Computed values

With LDA+SOC, we obtain for vanadium ditelluride (P63mc) a calculated E_gap of 0.00 eV.
Calculations on SrCoCuZn (R3m) with r2SCAN yield a calculated E_gap of 0.00 eV.
With HISS, we obtain for PdNi7Ge4 (P-3m1) a calculated E_gap of 0.00 eV.
With GW (G0W0@r²SCAN), we obtain for PbMn2STe2 (Imm2) (remark: not the ground state) a calculated E_gap of 1.24 eV.